DFT results

PBEsol on HSE06 geometries gives N on O's site in theta-Al2O3 [C2/m] (charge 0, spin 1/2, on the O site with 3 Al at a mean 1.79 Å, about Cs symmetry, nucleus: Al with 3 O at 1.75 to 1.79 Å and 1 N at 1.82 Å, 1.82 Å from the atom with the most spin, mean of 2 alike) a quadrupole coupling eQVzz/h of ²⁷Al of 5.74 MHz and a net spin on the atom (in its Voronoi cell) of 0.005 electrons.
HSE gives As(Al) in wurtzite AlN (charge -3, spin 1/2, about C1 symmetry, nucleus: Al with 4 N at 1.86 to 1.90 Å, 4.8 Å from the atom with the most spin) (remark: this charge is never the stable one) a quadrupole coupling eQVzz/h of ²⁷Al of -2.81 MHz, a field-gradient asymmetry η of 0.68, a net spin on the atom (in its Voronoi cell) of 0.008 electrons, a net s spin on the atom (in its PAW sphere) of 0.002 electrons, a net p spin on the atom (in its PAW sphere) of 0.003 electrons and a net d spin on the atom (in its PAW sphere) of 0.001 electrons.